DFT results

La2NiCdSb4 in P-4m2
functional: DFT (PBE)
ΔEf: -0.69 eV atom⁻¹